DFT results

LiAg2SO4F in No. 111 by PBEsol => hole mass (harmonic mean over directions) 1.262 m_e, highest zone-centre vibration of the computed cell 1038 cm⁻¹
HfZr2N in C2, +1% uniaxial strain along [100] by HSE06 => volume 18.0 Å³ per atom
Hf-Pd-Ag compound HfPd2Ag in No. 139 by PET-OMat-S (machine-learned potential) => bulk modulus 157 GPa
RbAlAsH in No. 156 by PBEsol on HSE06 bands+SOC => electron mobility at 300 K (mean over directions) 258.0 cm²/(V s), electron mobility at 300 K (in the basal plane) 344.3 cm²/(V s), electron mobility at 300 K (along c) 85.52 cm²/(V s), hole mobility at 300 K (mean over directions) 37.63 cm²/(V s), hole mobility at 300 K (in the basal plane) 56.20 cm²/(V s), hole mobility at 300 K (along c) 0.505 cm²/(V s)
Cr3Si-type Mo3Pt by r2SCAN+rVV10 => formation energy -0.10 eV per atom
antifluorite Mg2C by PET-OMat-S (machine-learned potential) (remark: without LO-TO splitting) => highest zone-center phonon 363 cm⁻¹
CdSiP2 chalcopyrite, +2% biaxial strain parallel to (100), zero out-of-plane strain by PBEsol => computed band gap 1.37 eV; vs expt.: unstrained CdSiP2 (I-42d): band gap 2.2 eV
Al2B3N4As in No. 44 by PBEsol (remark: without LO-TO splitting) => highest zone-center phonon 956 cm⁻¹
RbAsSe3 in No. 71 by optB88-vdW => volume 32.2 Å³ per atom
Al3Tl2P3S3 in No. 6 by r2SCAN+SOC (remark: doubtful) => electron effective mass 0.28 electron masses
Au-Bi compound AuBi in No. 63 by LDA => computed band gap 0.00 eV
BaO2 in Immm by PBEsol => lowest optical phonon at the zone centre (negative if imaginary) 80.46 cm⁻¹